DFT results

compound & system & method & remark & result \\
\hline
Si0.5Ge0.5(100), with OH on each dimer's Si and H on its Ge, on alternate sides of the row & C atom (in C5H13AlO; bonded to 3 H and Al; one of 2 alike) of reacted AlMe2(OiPr) (turned into C5H14AlO2 (with OH from the slab, on Si)), coverage 0.82 per nm² & HSE06 ΔSCF on r²SCAN+rVV10 geometries & its lab check passed, but had no case like this; one random arrangement of the alloy; other products may be lower & C 1s core ionization energy (relative to the vacuum level of the surface with no adsorbate, calibrated using one experimental peak) 287.84 eV \\
bixbyite yttrium oxide & nearest-neighbor H(i)–O(i) pair, charge 0, spin 1/2, about C1 symmetry, nucleus: Y with 7 O at 2.25 to 2.47 Å, 2.47 Å from the atom with the most spin & HSE06 hybrid DFT & this charge is never the stable one; the isotropic part lacks core polarization & smallest-magnitude principal component of A(⁸⁹Y) 0.34 MHz; ⁸⁹Y principal hyperfine coupling constant (intermediate in magnitude) 0.40 MHz; largest-magnitude principal value of the ⁸⁹Y hyperfine tensor -4.15 MHz \\
α-cristobalite SiO2(101) with 4.9 single silanols per nm² & reaction O-Ni(C5H5)* + H2O + H2O → O-Ni(OH)* + CpH + H2O (co-reactant's ligand exchange; following O-H* + NiCp2 → O-Ni(C5H5)* + CpH; the grafted Ni is bonded to one O of the surface), 1.63 nm² cell & RPBE//r²SCAN+rVV10 & not checked against measurements & coadsorption energy E_co-ads of both molecules before they react, negative if bound -0.62 eV; overall reaction energy, from separated reactants to separated products 0.74 eV; E_rxn at the most stable site found (separated products vs. separated reactants) 0.73 eV; E_rxn with the gaseous product still adsorbed, relative to the separated reactants -0.07 eV; E_des (both gaseous products together) 0.82 eV \\
gas-phase ion-pair formation e⁻ + SiCl3(iPr-amd) → SiCl2(iPr-amd)⁺ + Cl⁻ + e⁻ & iPr-amd: N,N'-diisopropylacetamidinato & r²SCAN-D4//ωB97X-D3(BJ) & not checked against measurements & reaction threshold energy from thermochemistry at 0 K 5.49 eV \\
interstitial oxygen at the asymmetric 35.4° Σ27 grain boundary (1 -4 1)/(-11 -4 5) in face-centred cubic iridium & number 16 of 123 candidate sites, most stable first, ranked by a machine-learned force field, solute areal density 1.06 nm⁻² & LAK + Landauer transport & the same calculation in r2SCAN missed its lab check on pure metals' clean boundaries; the solute changed the boundary's structure & RA_doped − RA_clean 0 fΩ m²; specific resistance (resistance × area) 0.649 fΩ m²; mean electron reflectivity seen from the (1 -4 1) grain 56.9 %; mean electron reflectivity seen from the (-11 -4 5) grain 56.1 %; conductance per area from the Landauer formula 0.8707 ×10¹⁵ S/m² \\
NH2/H-terminated AlN(10-10) (one NH2 on each surface Al, one H on each surface N) & band of the N-H stretch of hydrogen-bonded NH bonded to three Al (one mode per cell) at the reacting site after the step N-H* + N-Hf(NH2)3* → (N)2Hf(NH2)2* + NH3 (earlier: HfCl4 binds at N-H and loses Cl as HCl, then NH3 replaces the grafted group's Cl with NH2, releasing HCl (three times)), cell area 0.9 nm² & r²SCAN+rVV10 & not checked against measurements; the product may have lower forms & out-of-plane IR intensity per cell 24 km/mol \\
otherwise H-covered Si(001)-2×1 with rebonded SB steps & reaction C2H4(g) → C2H4* (addition to dangling bonds; one C atom bonds to each site) at the two atoms of the upper terrace's last dimer (bare Si and bare Si), 4.73 nm² cell & RPBE//r²SCAN+rVV10 & not checked against measurements & adsorption energy prior to reaction, negative for binding -0.04 eV; reaction energy from separated reactants to product -1.76 eV \\
a-Al2O3/a-In3GaZn2O8 stack & O atom (bonded to 1 Zn at 1.98 Å and 3 In at 2.14 to 2.36 Å; 4.6 Å from the defect's centre; 2.5 Å into the amorphous In3GaZn2O8 from the interface) at an O vacancy (charge +2; 5.2 Å into the amorphous In3GaZn2O8 from the interface) in a stack & HSE06 ΔSCF & atoms' shifts narrowly missed their lab check; one small model of the interface; includes a wider rearrangement of the stack & ΔBE (O 1s, same atom, with defect minus without) 0.65 eV \\